First-principles data

When the Cl-O pair (Cl off-centre on a vacant Al site and interstitial O) in tetragonal CuAl2 (copper dialuminide) (space group I4/mcm) (θ phase structure, 96-site supercell, 2.80 Å apart, sharing 1 host neighbour, Cl beside 3 Al, O beside 3 Al) is calculated with r2SCAN, the minimum O-Al distance is 1.79 Å. When the Cu-O pair (Cu on Ni's site and O off-centre on a vacant Ni site) in NiAl (space group Pm-3m) (CsCl type structure, 108-site supercell, 4.94 Å apart, on lattice sites 4.05 Å apart, sharing no host neighbours, O beside 4 Al and 1 Ni) is calculated with r2SCAN, the minimum O-Al distance is 1.97 Å and the displacement of O from the ideal lattice site is 1.17 Å.